DFT results

Task: estimate the MACE-MPA-0 (machine-learned potential) result for Ti2PdAg (P4/mmm).
Answer: isotropic shear modulus μ (Hill approximation) 38.70 GPa, Hill-averaged Young's modulus 105.8 GPa, elastic stiffness c11 162.7 GPa, elastic stiffness c12 104.0 GPa, elastic stiffness c13 121.6 GPa and elastic stiffness c33 186.6 GPa

Task: estimate the MACE-MPA-0 (machine-learned potential) result for MoB2 (Pmmn).
Answer: isotropic shear modulus μ (Hill approximation) 188.6 GPa, Hill-averaged Young's modulus 458.3 GPa, Poisson's ratio (Voigt–Reuss–Hill average) 0.215, polycrystalline longitudinal elastic wave velocity v_l 8.675 km s⁻¹, S-wave velocity of the polycrystalline material 5.228 km s⁻¹ and θ_D from elastic constants 814.6 K
As measured, MoB2 (phase not stated) has a Young's modulus of 569 GPa and a Debye temperature of 534 K (calorimetric, low temperature, acoustic modes only convention, low-temperature heat capacity).

Q: What does rVV10 give for At₃BrHf₄N₄ (Fmm2)?
A: The isotropic shear modulus μ (Hill approximation) is 27.38 GPa, the Hill-averaged Young's modulus is 67.94 GPa, the highest zone-center phonon frequency of the computed cell is 747.1 1/cm, the energy of mixing ΔE_mix (reference states: HfNAt and HfNBr, both in space group Pmmn) is 1.151 meV per atom and the Poisson's ratio (Voigt–Reuss–Hill average) is 0.241.

Q: What does PBEsol+D3 give for Li₃NaTe₂ (P4̄m2)?
A: The isotropic shear modulus μ (Hill approximation) is 14.22 GPa, the Hill-averaged Young's modulus is 36.08 GPa, the elastic stiffness c11 is 48.48 GPa, the elastic stiffness c12 is 13.64 GPa and the elastic stiffness c13 is 16.16 GPa.

Q: What does PET-OMat-S (machine-learned potential) give for AlCu₂Ni₂ (I4/mmm)?
A: The isotropic shear modulus μ (Hill approximation) is 43.11 GPa, the Hill-averaged Young's modulus is 118.6 GPa, the elastic stiffness c11 is 180.4 GPa, the elastic stiffness c12 is 145.2 GPa, the elastic stiffness c13 is 155.2 GPa and the elastic stiffness c33 is 158.9 GPa.

Q: What does MACE-MPA-0 (machine-learned potential) give for InLaY₂ (P4/mmm)?
A: The isotropic shear modulus μ (Hill approximation) is 24.02 GPa, the Hill-averaged Young's modulus is 61.47 GPa, the elastic stiffness c11 is 77.21 GPa, the elastic stiffness c12 is 19.99 GPa, the elastic stiffness c13 is 40.80 GPa and the elastic stiffness c33 is 60.96 GPa.

Q: What does PBEsol give for Al₂GaIn₃Sb₆ (Pmm2)?
A: The isotropic shear modulus μ (Hill approximation) is 24.60 GPa, the Hill-averaged Young's modulus is 63.01 GPa, the Poisson's ratio (Voigt–Reuss–Hill average) is 0.281, the Vickers hardness predicted by an empirical model is 3.715 GPa and the polycrystalline longitudinal elastic wave velocity v_l is 3.928 km s⁻¹.

Task: estimate the PET-OMAD-S (machine-learned potential) result for RbNa2YCl6 (R3).
Answer: isotropic shear modulus μ (Hill approximation) 6.28 GPa, Hill-averaged Young's modulus 16.74 GPa, elastic stiffness c11 25.46 GPa, elastic stiffness c12 14.29 GPa, elastic stiffness c13 11.93 GPa and elastic stiffness c33 24.11 GPa

Task: estimate the PET-OMAD-S (machine-learned potential) result for In₂S₃SnTe₂ (P1).
Answer: isotropic shear modulus μ (Hill approximation) 6.58 GPa, Hill-averaged Young's modulus 16.87 GPa, highest zone-center phonon frequency of the computed cell 355.2 1/cm, Poisson's ratio (Voigt–Reuss–Hill average) 0.282, polycrystalline longitudinal elastic wave velocity v_l 2.251 km s⁻¹ and S-wave velocity of the polycrystalline material 1.241 km s⁻¹

Task: estimate the SevenNet-l3i5 (machine-learned potential) result for MgLa2InN (P4/mmm).
Answer: isotropic shear modulus μ (Hill approximation) 27.87 GPa, Hill-averaged Young's modulus 73.92 GPa, elastic stiffness c11 123.4 GPa, elastic stiffness c12 48.73 GPa, elastic stiffness c13 50.99 GPa and elastic stiffness c33 94.67 GPa

Q: What does PET-OMat-S (machine-learned potential) give for ScCuOS (P4/nmm)?
A: The isotropic shear modulus μ (Hill approximation) is 19.86 GPa, the Hill-averaged Young's modulus is 55.77 GPa, the elastic stiffness c11 is 190.7 GPa, the elastic stiffness c12 is 71.49 GPa, the elastic stiffness c13 is 62.27 GPa and the elastic stiffness c33 is 123.9 GPa.

Q: What does MACE-MPA-0 (machine-learned potential) give for BeCd₂MgSe₂Te₂ (Cmm2)?
A: The isotropic shear modulus μ (Hill approximation) is 17.23 GPa, the Hill-averaged Young's modulus is 45.73 GPa, the highest zone-center phonon frequency of the computed cell is 426.3 1/cm, the energy of mixing ΔE_mix (reference states: BeMgCd₂Te₄ and BeMgCd₂Se₄, both in space group P4̄2m) is 20.58 meV per atom, the Poisson's ratio (Voigt–Reuss–Hill average) is 0.327 and the polycrystalline longitudinal elastic wave velocity v_l is 3.719 km s⁻¹.

Task: estimate the PET-OMAD-S (machine-learned potential) result for rhombohedral barium titanium oxide (at 4 GPa).
Answer: isotropic shear modulus μ (Hill approximation) 68.64 GPa, Hill-averaged Young's modulus 176.5 GPa, elastic stiffness c11 288.8 GPa, elastic stiffness c12 88.12 GPa, elastic stiffness c13 52.27 GPa and elastic stiffness c33 275.4 GPa
Experimentally, BaTiO3 (P4mm) at ambient pressure has a Young's modulus of 110 GPa. Experimentally, BaTiO3 (tetragonal, P4mm) at ambient pressure has a shear modulus of 67 GPa (293 K, polycrystal average from single-crystal data).

Q: What does PBEsol give for BaGeMg (F4̄3m)?
A: The isotropic shear modulus μ (Hill approximation) is 8.65 GPa, the Hill-averaged Young's modulus is 23.91 GPa, the highest zone-center phonon frequency of the computed cell is 194.5 1/cm, the energy of mixing ΔE_mix (reference states: Mg₂Ge and Ba₂Ge, both in space group Fm3̄m) is 2.691 meV per atom and the Poisson's ratio (Voigt–Reuss–Hill average) is 0.383.

Task: estimate the r2SCAN result for AsCaMgSbSr (Cmc2₁).
Answer: isotropic shear modulus μ (Hill approximation) 26.29 GPa, Hill-averaged Young's modulus 65.01 GPa, Poisson's ratio (Voigt–Reuss–Hill average) 0.236, polycrystalline longitudinal elastic wave velocity v_l 4.418 km s⁻¹ and S-wave velocity of the polycrystalline material 2.596 km s⁻¹

Task: estimate the PBEsol result for C₂GaSbSc₄ (P6̄m2).
Answer: isotropic shear modulus μ (Hill approximation) 62.54 GPa, Hill-averaged Young's modulus 155.3 GPa, elastic stiffness c11 194.3 GPa, elastic stiffness c12 69.30 GPa, elastic stiffness c13 46.45 GPa and elastic stiffness c33 189.0 GPa

Q: What does SevenNet-0 (machine-learned potential) give for AgCs₂F₆Rh (Fm3̄m)?
A: The isotropic shear modulus μ (Hill approximation) is 12.31 GPa, the Hill-averaged Young's modulus is 33.86 GPa, the elastic stiffness c11 is 58.15 GPa, the elastic stiffness c12 is 38.61 GPa, the elastic stiffness c44 is 14.37 GPa and the Poisson's ratio (Voigt–Reuss–Hill average) is 0.375.

Task: estimate the Stillinger-Weber (force field) result for Cd₆S₂SeTe₃ (P3m1).
Answer: isotropic shear modulus μ (Hill approximation) 25.44 GPa, Hill-averaged Young's modulus 64.93 GPa, elastic stiffness c11 81.98 GPa, elastic stiffness c12 30.92 GPa, elastic stiffness c13 29.56 GPa and elastic stiffness c33 91.68 GPa

Q: What does SevenNet-l3i5 (machine-learned potential) give for Ag2ZrF6 (P-31m) (remark: doubtful: the cell is unstable against strain in DFT)?
A: The isotropic shear modulus μ (Hill approximation) is 6.21 GPa, the Hill-averaged Young's modulus is 17.82 GPa, the elastic stiffness c11 is 51.34 GPa, the elastic stiffness c12 is 39.00 GPa, the elastic stiffness c13 is 44.63 GPa and the elastic stiffness c33 is 63.96 GPa.

Task: estimate the LDA result for MgCdO2 (R3m).
Answer: isotropic shear modulus μ (Hill approximation) 28.80 GPa, Hill-averaged Young's modulus 79.90 GPa, elastic stiffness c11 159.2 GPa, elastic stiffness c12 87.24 GPa and elastic stiffness c13 89.81 GPa

Task: estimate the PET-OMAD-S (machine-learned potential) result for calcium scandium oxide (Cmcm).
Answer: isotropic shear modulus μ (Hill approximation) 86.67 GPa, Hill-averaged Young's modulus 218.4 GPa, Poisson's ratio (Voigt–Reuss–Hill average) 0.260, polycrystalline longitudinal elastic wave velocity v_l 8.234 km s⁻¹, S-wave velocity of the polycrystalline material 4.688 km s⁻¹ and θ_D from elastic constants 684.0 K

Q: What does MACE-MPA-0 (machine-learned potential) give for B₂BaO₃S₃Zr (P1)?
A: The isotropic shear modulus μ (Hill approximation) is 25.30 GPa, the Hill-averaged Young's modulus is 66.38 GPa, the Poisson's ratio (Voigt–Reuss–Hill average) is 0.312, the polycrystalline longitudinal elastic wave velocity v_l is 5.023 km s⁻¹, the S-wave velocity of the polycrystalline material is 2.625 km s⁻¹ and the θ_D from elastic constants is 334.6 K.

Task: estimate the PET-OMAD-S (machine-learned potential) result for BLaPt₃ (P4mm).
Answer: isotropic shear modulus μ (Hill approximation) 49.53 GPa, Hill-averaged Young's modulus 135.4 GPa, elastic stiffness c11 217.3 GPa, elastic stiffness c12 161.8 GPa, elastic stiffness c13 134.0 GPa and elastic stiffness c33 236.6 GPa

Q: What does PET-OMAD-S (machine-learned potential) give for zinc-blende cuprous iodide (at 2 GPa)?
A: The isotropic shear modulus μ (Hill approximation) is 14.29 GPa, the Hill-averaged Young's modulus is 39.64 GPa, the elastic stiffness c11 is 68.47 GPa, the elastic stiffness c12 is 53.20 GPa, the elastic stiffness c44 is 21.72 GPa and the Poisson's ratio (Voigt–Reuss–Hill average) is 0.387.
Experimentally, CuI (sphalerite, F-43m) at ambient pressure has a C11 of 45.1 GPa, a C12 of 30.7 GPa and a C44 of 18.2 GPa.